When an ordered monolayer of the carboxylic acid C3H6O2 (R-COOH → RCOO* + H*, R = ethyl, H* on a surface anion) on bare rutile SnO2(110) (3.11 molecules per nm², 2 per cell) is calculated with rev-vdW-DF2 (remark: this kind of calculation missed its lab check; sensitive to the slab's thickness), the monolayer thickness (from the uncoated surface's top atom to the molecules', not counting H) is 3.0 Å.
We ran rev-vdW-DF2 on an ordered monolayer of the thiol C11H24S (R-SH → RS* + ½ H2, R = undecyl) on pristine (111) facet of Al (packing density 4.15 molecules/nm², 2 per supercell) (remark: this kind of calculation missed its lab check) and found that its monolayer thickness (from the uncoated surface's top atom to the molecules', not counting H) is 12.5 Å.
We ran rev-vdW-DF2 on an ordered monolayer of the sulfonic acid C4H10O3S (R-SO3H → RSO3* + ½ H2, R = butyl) on adsorbate-free RuAl(110) (packing density 3.99 molecules/nm², 1 per supercell) (remark: this kind of calculation missed its lab check; r2SCAN+rVV10's magnetism here may be an artefact) and found that its monolayer thickness (from the uncoated surface's top atom to the molecules', not counting H) is 7.2 Å.
When an ordered monolayer of the carboxylic acid C9H18O2 (R-COOH → RCOO* + H*, R = octyl, H* on a surface anion) on bare wurtzite ZnO(10-10) (4.47 molecules per nm², 3 per cell) is calculated with rev-vdW-DF2 (remark: this kind of calculation missed its lab check), the monolayer thickness (from the uncoated surface's top atom to the molecules', not counting H) is 10.9 Å.
When an ordered monolayer of the phosphonic acid C6H6F9O3P (R-PO(OH)2 → RPO3H* + ½ H2, R = 1H,1H,2H,2H-perfluorohexyl) on pristine (110) facet of Ta (packing density 3.72 molecules/nm², 2 per supercell) is calculated with rev-vdW-DF2 (remark: this kind of calculation missed its lab check), the monolayer thickness (from the uncoated surface's top atom to the molecules', not counting H) is 11.2 Å.
We ran rev-vdW-DF2 on an ordered monolayer of C6H6O (R-OH → RO* + ½ H2, R = phenyl) on pristine (100) facet of Cu (packing density 3.94 molecules/nm², 2 per supercell) (remark: this kind of calculation missed its lab check) and found that its monolayer thickness (from the uncoated surface's top atom to the molecules', not counting H) is 4.5 Å.
When an ordered monolayer of the thiol C6H6S (R-SH → RS* + ½ H2, R = phenyl) on adsorbate-free ZrN(100) (packing density 3.18 molecules/nm², 1 per supercell) is calculated with rev-vdW-DF2 (remark: this kind of calculation missed its lab check), the monolayer thickness (from the uncoated surface's top atom to the molecules', not counting H) is 4.6 Å.
We ran rev-vdW-DF2 on an ordered monolayer of the amine C4H11N (R-NH2 → RNH2*, R = butyl) on pristine (001) surface of β-Mo2N (packing density 5.54 molecules/nm², 1 per supercell) (remark: this kind of calculation missed its lab check; r2SCAN+rVV10's magnetism here may be an artefact) and found that its monolayer thickness (from the uncoated surface's top atom to the molecules', not counting H) is 6.7 Å.
We ran rev-vdW-DF2 on an ordered monolayer of the alcohol C8H18O (R-OH → RO* + H*, R = octyl, H* on a surface anion) on adsorbate-free GaN(10-10) (packing density 3.04 molecules/nm², 1 per supercell) (remark: this kind of calculation missed its lab check) and found that its monolayer thickness (from the uncoated surface's top atom to the molecules', not counting H) is 7.3 Å.
We ran rev-vdW-DF2 on an ordered monolayer of the carboxylic acid C5H10O2 (R-COOH → RCOO* + H*, R = butyl, H* on a surface anion) on bare AlN(10-10) (2.59 molecules per nm², 2 per cell) (remark: this kind of calculation missed its lab check) and found that its monolayer thickness (from the uncoated surface's top atom to the molecules', not counting H) is 4.8 Å.
We ran rev-vdW-DF2 on an ordered monolayer of the aminosilane C22H49NSi (O-H* + R-SiMe2(NMe2) → O-SiMe2R* + HNMe2, R = octadecyl) on Si(111), with one OH on each top Si atom (2.61 molecules per nm², 1 per cell) (remark: this kind of calculation missed its lab check) and found that its monolayer thickness (from the uncoated surface's top atom to the molecules', not counting H) is 13.4 Å.
When an ordered monolayer of the thiol C11H25NS (R-SH → RS* + H*, R = 11-aminoundecyl, H* on a surface anion) on bare (-111)-oriented monoclinic ZrO2 surface (packing density 4.51 molecules/nm², 2 per supercell) is calculated with rev-vdW-DF2 (remark: this kind of calculation missed its lab check; protons moved, so the layer isn't quite the equation's product), the monolayer thickness (from the uncoated surface's top atom to the molecules', not counting H) is 13.0 Å.
When an ordered monolayer of the aminosilane C10H17NSi (O-H* + R-SiMe2(NMe2) → O-SiMe2R* + HNMe2, R = phenyl) on α-quartz SiO2(10-10) with 7.6 vicinal silanols per nm² (packing density 2.55 molecules/nm², 2 per supercell) is calculated with rev-vdW-DF2 (remark: this kind of calculation missed its lab check), the monolayer thickness (from the uncoated surface's top atom to the molecules', not counting H) is 5.1 Å.
When an ordered monolayer of the alcohol C12H26O (R-OH → RO* + ½ H2, R = dodecyl) on pristine (111) facet of Pt (packing density 5 molecules/nm², 1 per supercell) is calculated with rev-vdW-DF2 (remark: this kind of calculation missed its lab check), the monolayer thickness (from the uncoated surface's top atom to the molecules', not counting H) is 14.5 Å.
When an ordered monolayer of the carboxylic acid C13H26O2 (R-COOH → RCOO* + H*, R = dodecyl, H* on a surface anion) on bare β-Ga2O3(010) (1.46 molecules per nm², 1 per cell) is calculated with rev-vdW-DF2 (remark: this kind of calculation missed its lab check), the monolayer thickness (from the uncoated surface's top atom to the molecules', not counting H) is 4.1 Å.
When an ordered monolayer of C6H6O (R-OH → RO* + ½ H2, R = phenyl) on bare NiAl(110) (3.46 molecules per nm², 2 per cell) is calculated with rev-vdW-DF2 (remark: this kind of calculation missed its lab check), the monolayer thickness (from the uncoated surface's top atom to the molecules', not counting H) is 5.5 Å.